Computed values

Cd4PbSe5 in I4/mmm was studied in DFT-r2SCAN, where its enthalpy of formation equals -0.6 eV atom⁻¹.
Co7Cr in P4/mmm was studied in PET-OMat-S (machine-learned potential), where its enthalpy of formation equals 0.1 eV atom⁻¹.
Within DFT-r2SCAN, Co7Ga3 in C2/m (remark: doubtful: it includes the strain energy of another functional's geometry) is found to have an enthalpy of formation of -0.1 eV atom⁻¹.
Within DFT-r2SCAN, CdNi2 in Pnma is found to have an enthalpy of formation of 0.2 eV atom⁻¹.
C12H8AgN5Se3 in C2 was studied in DFT-r2SCAN (remark: doubtful: it includes the strain energy of another functional's geometry), where its enthalpy of formation equals 0.1 eV atom⁻¹.
HfNiRuTi in P4mm was studied in RPA@r²SCAN (remark: doubtful: it includes the strain energy of another functional's geometry), where its enthalpy of formation equals -0.5 eV atom⁻¹.
Ba8H8SeTe3 in C2/m was studied in DFT-r2SCAN (remark: doubtful: it includes the strain energy of another functional's geometry), where its enthalpy of formation equals -1.2 eV atom⁻¹.
TaMo in C2/m was studied in DFT-HSE06, where its enthalpy of formation equals -0.2 eV atom⁻¹.
Measurements on NbSi2 (P6422) find a formation enthalpy of -138.1 kJ/mol (hexagonal, 298 K). hexagonal niobium disilicide was studied in PET-OMat-S (machine-learned potential), where its enthalpy of formation equals -0.5 eV atom⁻¹.
Within DFT-PBEsol, ScTi4Tl5 in P4/mmm is found to have an enthalpy of formation of 0.0 eV atom⁻¹.
Within PET-OMat-S (machine-learned potential), MgMn2Rh3 in P4/mmm is found to have an enthalpy of formation of -0.3 eV atom⁻¹.
Hf2V3Cu in R-3m was studied in MACE-MPA-0 (machine-learned potential), where its enthalpy of formation equals 0.0 eV atom⁻¹.
In2Li2P2Sr in R-3m was studied in rMS-RPBEl, where its enthalpy of formation equals -0.5 eV atom⁻¹.
PdNi3Au3In3 in P3m1 was studied in SevenNet-l3i5 (machine-learned potential), where its enthalpy of formation equals -0.1 eV atom⁻¹.
MnS6Y2Zr in R3 was studied in PET-OMat-S (machine-learned potential), where its enthalpy of formation equals -1.6 eV atom⁻¹.
Ca4CuPdZn2 in P-6m2 was studied in BEEF-vdW, where its enthalpy of formation equals -0.3 eV atom⁻¹.
Within DFT-PBEsol, Cd3Hg3S4Te2 in P3m1 is found to have an enthalpy of formation of -0.3 eV atom⁻¹.
Within rVV10, CdGeLi2Se2Te2 in Ama2 (remark: doubtful: it includes the strain energy of another functional's geometry) is found to have an enthalpy of formation of -0.5 eV atom⁻¹.
Within r²SCAN+SOC, Cu3Pt5 in P4/mmm is found to have an enthalpy of formation of -0.1 eV atom⁻¹.
Within WC, Ag4In4S6TeSe in P1 (remark: doubtful: it includes the strain energy of another functional's geometry) is found to have an enthalpy of formation of -0.4 eV atom⁻¹.
ReMo2Te6 in C2/m was studied in r²SCAN+rVV10, where its enthalpy of formation equals -0.1 eV atom⁻¹.
SrInSn4 in Immm was studied in WC (remark: doubtful: it includes the strain energy of another functional's geometry), where its enthalpy of formation equals -0.3 eV atom⁻¹.
GaInTe3 in R3m was studied in rev-vdW-DF2, where its enthalpy of formation equals -0.2 eV atom⁻¹.
Within DFT-PBEsol, BaSe2Te in P-42_1m is found to have an enthalpy of formation of -1.1 eV atom⁻¹.